PW91 gives monoclinic ordered NiGe₀.₂₅Si₀.₇₅ (Pm) an enthalpy of formation of -0.4 eV atom⁻¹.
PBEsol gives hexagonal CdIn₂HfO₆ (P6̄m2) a mean atomic volume of 14 Å³ per atom.